DFT results

r2SCAN+rVV10 predicts that GeSeY2 in R-3m, #166 has an elastic constant C11 of 131 GPa, an elastic constant C12 of 40.1 GPa, an elastic constant C13 of 46.8 GPa, an elastic constant C33 of 124 GPa, an elastic constant C44 of 61.8 GPa and an elastic constant C14 of 16.5 GPa.
r²SCAN gives CaLa2Ni4Al2 in C2/m an elastic constant C44 of 37.3 GPa, an elastic constant C55 of 27.1 GPa, an elastic constant C66 of 12.1 GPa, an elastic constant C15 of -8.3 GPa, an elastic constant C25 of -2.3 GPa and an elastic constant C35 of 13.9 GPa.
r2SCAN+rVV10 predicts that P6Sb4Se18 in P2_1/c, #14 has an elastic constant C11 of 47.3 GPa, an elastic constant C12 of 20.2 GPa, an elastic constant C13 of 14.6 GPa, an elastic constant C22 of 39.4 GPa, an elastic constant C23 of 10.5 GPa and an elastic constant C33 of 31.4 GPa.
r2SCAN+U gives CoInF6 (cobalt indium fluoride) in P-1, #2 an elastic constant C11 of 53.0 GPa, an elastic constant C12 of -2.6 GPa, an elastic constant C13 of 27.8 GPa, an elastic constant C22 of 51.3 GPa, an elastic constant C23 of 29.8 GPa and an elastic constant C33 of 95.5 GPa.
r²SCAN gives intermetallic LaMg5Ag2 in Immm, #71 an elastic constant C44 of 14.8 GPa, an elastic constant C55 of 33.7 GPa and an elastic constant C66 of 37.0 GPa.
r²SCAN predicts that Mo2FeCo3 in P63/mmc has an elastic constant C11 of 346 GPa, an elastic constant C12 of 173 GPa, an elastic constant C13 of 140 GPa, an elastic constant C33 of 402 GPa and an elastic constant C44 of 96.3 GPa.
r²SCAN predicts that Mn6Si5 (manganese silicide) in Ibam, #72 has an elastic constant C44 of 61.0 GPa, an elastic constant C55 of 91.3 GPa and an elastic constant C66 of 109 GPa.
r2SCAN+rVV10 predicts that Ag2Sn3Se4 (silver tin selenide) in C2/m, #12 has an elastic constant C46 of 17.0 GPa.
r2SCAN+rVV10 gives SiH3I in P21/c an elastic constant C11 of 12.4 GPa, an elastic constant C12 of 3.3 GPa, an elastic constant C13 of 6.7 GPa, an elastic constant C22 of 15.3 GPa, an elastic constant C23 of 5.8 GPa and an elastic constant C33 of 12.6 GPa.
r²SCAN gives Sc3PtGa3Ge2 in P-62m an elastic constant C11 of 141 GPa, an elastic constant C12 of 96.5 GPa, an elastic constant C13 of 71.5 GPa, an elastic constant C33 of 195 GPa and an elastic constant C44 of 76.6 GPa.
r²SCAN gives weberite-type La3TaO7 in Cmcm an elastic constant C11 of 207 GPa, an elastic constant C12 of 97.9 GPa, an elastic constant C13 of 95.7 GPa, an elastic constant C22 of 247 GPa, an elastic constant C23 of 115 GPa and an elastic constant C33 of 292 GPa.
r²SCAN predicts that intermetallic BaIr2Ga3 in Cmcm, #63 has an elastic constant C44 of 67.2 GPa, an elastic constant C55 of 52.7 GPa and an elastic constant C66 of 44.6 GPa.
r2SCAN+rVV10 predicts that Sr3CaSe4 in P4/mmm has an elastic constant C11 of 88.1 GPa, an elastic constant C12 of 40.2 GPa, an elastic constant C13 of 15.7 GPa, an elastic constant C33 of 114 GPa, an elastic constant C44 of 24.1 GPa and an elastic constant C66 of 48.6 GPa.
r²SCAN gives intermetallic Sr4Au3Sn in Pmm2, #25 an elastic constant C44 of 18.4 GPa, an elastic constant C55 of 13.6 GPa and an elastic constant C66 of 27.4 GPa.
r²SCAN gives double perovskite NdO6SbSr2 an elastic constant C44 of 67.1 GPa, an elastic constant C55 of 57.0 GPa, an elastic constant C66 of 84.1 GPa, an elastic constant C15 of -1.0 GPa, an elastic constant C25 of 10.3 GPa and an elastic constant C35 of -11.9 GPa.
r2SCAN+U gives Fe4Nb2O9 in Cc an elastic constant C46 of 0.2 GPa.